Ga3AlN4 [I-42m], -1.2% biaxial strain in the (001) plane; PET-MAD-S 1.6 (machine-learned potential); average lattice thermal conductivity at 300 K: 125.9 W/mK; lattice thermal conductivity perpendicular to the c axis at 300 K: 126.1 W/mK; c-axis component of the lattice thermal conductivity tensor at 300 K: 125.6 W/mK; direction-averaged lattice contribution to the thermal conductivity at 300 K with every element isotopically pure: 138.6 W/mK
BeTe₂Zn [P4̄m2, no. 115], -1.6% uniaxial strain along [110]; r²SCAN; average lattice thermal conductivity at 300 K: 20.43 W/mK; lattice thermal conductivity perpendicular to the c axis at 300 K: 21.50 W/mK; c-axis component of the lattice thermal conductivity tensor at 300 K: 18.30 W/mK; direction-averaged lattice contribution to the thermal conductivity at 300 K with every element isotopically pure: 22.59 W/mK
sphalerite SeZn, +2% biaxial strain in the (110) plane; PET-MAD-S 1.6 (machine-learned potential); average lattice thermal conductivity at 300 K: 18.77 W/mK; direction-averaged lattice contribution to the thermal conductivity at 300 K with every element isotopically pure: 20.13 W/mK [measured: unstrained SeZn (F-43m): thermal conductivity 18 W/(m K) (polycrystal, CVD)]
As₂CdO₆ [P3̄1m, no. 162]; PET-OMat-S (machine-learned potential); average lattice thermal conductivity at 300 K: 8.797 W/mK; lattice thermal conductivity perpendicular to the c axis at 300 K: 11.03 W/mK; c-axis component of the lattice thermal conductivity tensor at 300 K: 4.325 W/mK; direction-averaged lattice contribution to the thermal conductivity at 300 K with every element isotopically pure: 8.899 W/mK